Simulation summary

With r2SCAN+rVV10, we obtain for tetragonal Ca₃CdSe₄ [I4/mmm] a calculated Eg (direct) of 1.77 eV.